{"compound": "tetragonal LiTl₂SbSe₄", "space_group": "I4̄, tetragonal", "method": "r2SCAN+rVV10 shifted to the HSE06 gap", "calculated onset above band gap [eV]": 0.15, "onset of direct absorption at 10 per μm [eV]": 2.26, "direct absorption at 589 nm [per μm]": 4.1, "efficiency of an ideal solar cell 0.5 μm thick by direct absorption [%]": 20.9}
{"compound": "monoclinic Zn₂TcBr₈", "space_group": "C2/m, monoclinic", "method": "r2SCAN+rVV10 shifted to the HSE06 gap", "calculated onset above band gap [eV]": 0.16, "onset of direct absorption at 10 per μm [eV]": 2.36, "direct absorption at 589 nm [per μm]": 0.32, "efficiency of an ideal solar cell 0.5 μm thick by direct absorption [%]": 18.3}
{"compound": "monoclinic MgZrSe₃", "space_group": "P2₁/m, monoclinic", "method": "r2SCAN+rVV10 shifted to the HSE06 gap", "calculated onset above band gap [eV]": 0.37, "onset of direct absorption at 10 per μm [eV]": 2.27, "direct absorption at 589 nm [per μm]": 9.9, "efficiency of an ideal solar cell 0.5 μm thick by direct absorption [%]": 22.6}
{"compound": "monoclinic SrBiGaS₄", "space_group": "P2₁/m, monoclinic", "method": "r2SCAN shifted to the HSE06 gap + spin-orbit coupling", "calculated onset above band gap [eV]": 0.13, "onset of direct absorption at 10 per μm [eV]": 2.40, "direct absorption at 589 nm [per μm]": 0.00, "efficiency of an ideal solar cell 0.5 μm thick by direct absorption [%]": 17.6}
{"compound": "monoclinic Na₂PbPuSe₄", "space_group": "P2/m, monoclinic", "method": "r2SCAN+rVV10 shifted to the HSE06 gap", "calculated onset above band gap [eV]": 0.14, "onset of direct absorption at 10 per μm [eV]": 1.73, "direct absorption at 589 nm [per μm]": 8.4, "efficiency of an ideal solar cell 0.5 μm thick by direct absorption [%]": 19.0}
{"compound": "triclinic C₁₂H₉Ag₃As₂N₂O₁₂", "space_group": "P1̄, triclinic", "method": "r2SCAN+rVV10 shifted to the HSE06 gap", "calculated onset above band gap [eV]": 0.20, "onset of direct absorption at 10 per μm [eV]": 3.77, "direct absorption at 589 nm [per μm]": 0.00, "efficiency of an ideal solar cell 0.5 μm thick by direct absorption [%]": 11.1}
{"compound": "tetragonal NaAg₂PSe₄", "space_group": "I4̄2m, tetragonal", "method": "r2SCAN+rVV10 shifted to the HSE06 gap", "calculated onset above band gap [eV]": 1.03, "onset of direct absorption at 10 per μm [eV]": 2.63, "direct absorption at 589 nm [per μm]": 0.0056, "efficiency of an ideal solar cell 0.5 μm thick by direct absorption [%]": 7.7}
{"compound": "triclinic VCl₄", "space_group": "P1̄, triclinic", "method": "r2SCAN+U+rVV10 shifted to the HSE06 gap", "calculated onset above band gap [eV]": 0.15, "onset of direct absorption at 10 per μm [eV]": 3.34, "direct absorption at 589 nm [per μm]": 0.00, "efficiency of an ideal solar cell 0.5 μm thick by direct absorption [%]": 10.5}
{"compound": "triclinic Li₂AgHgF₈", "space_group": "P1̄, triclinic", "method": "r2SCAN shifted to the HSE06 gap", "calculated onset above band gap [eV]": 0.06, "onset of direct absorption at 10 per μm [eV]": 2.25, "direct absorption at 589 nm [per μm]": 0.00, "efficiency of an ideal solar cell 0.5 μm thick by direct absorption [%]": 15.9}
{"compound": "trigonal AcFePtO₆", "space_group": "P312, trigonal", "method": "r2SCAN+U shifted to the HSE06 gap", "calculated onset above band gap [eV]": 0.02, "onset of direct absorption at 10 per μm [eV]": 1.88, "direct absorption at 589 nm [per μm]": 32, "efficiency of an ideal solar cell 0.5 μm thick by direct absorption [%]": 28.4}
{"compound": "BiSF", "space_group": "Pnma", "method": "r2SCAN shifted to the HSE06 gap + spin-orbit coupling", "calculated onset above band gap [eV]": 0.12, "onset of direct absorption at 10 per μm [eV]": 2.54, "direct absorption at 589 nm [per μm]": 0.00, "efficiency of an ideal solar cell 0.5 μm thick by direct absorption [%]": 15.2}
{"compound": "rhombohedral Ca₄MgTe₅", "space_group": "R3̄m, rhombohedral", "method": "r2SCAN+rVV10 shifted to the HSE06 gap", "calculated onset above band gap [eV]": 1.13, "onset of direct absorption at 10 per μm [eV]": 3.60, "direct absorption at 589 nm [per μm]": 0.00, "efficiency of an ideal solar cell 0.5 μm thick by direct absorption [%]": 1.2}